Simulation summary

| Formula | Functional | d_min(F–Mo), adsorbate F to surface Mo [angstrom] | d_min(P–Mo), adsorbate P to surface Mo [angstrom] | Longest Mo-P bond length in the adsorbate [angstrom] | Longest F-P bond length in the adsorbate [angstrom] | Length of the Mo–N bond in the adsorbed state [angstrom] |
|---|---|---|---|---|---|---|
| Mo/N-terminated β-Mo2N(001) with adsorbed Mo(NH3)P(PF3)4 | rev-vdW-DF2 | 2.26 | 2.46 | 2.63 | 1.69 | 2.34 |